DFT results

Crystal & Space group & Theory & net magnetization [μB per atom] \\
\hline
K$_5$(O$_2$)Br$_3$ & P4/mbm & r2SCAN+rVV10 & 0.0 \\
Lu$_2$Sc$_2$SiBiTe$_2$ & R$\bar{3}$m & r²SCAN & 0.0 \\
TiSiSe & P4/nmm & r²SCAN & 0.0 \\
HgTe$_5$ & P3$_2$21 & r2SCAN+rVV10 & 0.0 \\
In6Ga & Pbcm & r²SCAN & 0.0 \\
AuBSe$_2$ & Pna2$_1$ & HSE & 0.0 \\
Pt$_2$Cu & P6$_3$/mmc & r²SCAN & 0.0 \\
Mg$_8$Ag$_3$In$_3$ & P4/mmm & GGA-PBEsol & 0.0 \\
Al2Sn3F12 & C2/m & r²SCAN & 0.0 \\
MnPdPt2O6 & P2/m & r2SCAN+U & 0.0 \\
Mn$_4$AsTe$_3$ & P$\bar{4}$3m & r²SCAN & 0.0 \\
GaAl2SI5 & P-1 & r²SCAN & 0.0 \\
CsKI$_2$ & Fd$\bar{3}$m & r2SCAN+rVV10 & 0.0 \\
TiIr & Cmmm & r²SCAN & 0.0 \\
K$_2$MnV$_2$O$_7$ & P4$_2$/mnm & r2SCAN+rVV10 & 0.0 \\
Lu$_2$UO$_6$ & C2/c & r²SCAN & 0.0 \\
SrSnO$_2$ & Pc & r²SCAN & 0.0 \\
PtVO$_4$ & Cmmm & r2SCAN+U & 0.0 \\
BaZr$_4$(PO$_4$)$_6$ & R$\bar{3}$ & r²SCAN & 0.0 \\
Zn$_2$GeSiAs$_4$ & I$\bar{4}$ & HSE & 0.0 \\
LiCdZnInTe$_4$ & I$\bar{4}$ & r²SCAN & 0.0 \\
MoRu$_3$B$_4$ & P$\bar{6}$m2 & r²SCAN & 0.0 \\
Hf3Rh2Pd5Ag10 & P4/mmm & r²SCAN & 0.0 \\
ZrRuRhAl & P6$_3$mc & r²SCAN & 0.0 \\